At the DFT (PBE) level, a neutral vacancy on the N sublattice in a sheet of AlN (32-atom cell) shows a thickness between the outermost atoms of 0.000 Å, an average outward relaxation of the first-neighbor shell around the defect of -0.055 Å and a maximum host-atom displacement Δr_max of 0.055 Å.

At the DFT (PBE) level, a P-for-Se substitution in a sheet of Sb₂SeTe₂ (14.3% P) shows a thickness between the outermost atoms of 7.339 Å, a mean dopant-site bond length (CN = 3) of 2.651 Å and a per-atom area change ΔA/A0 of -0.848 %.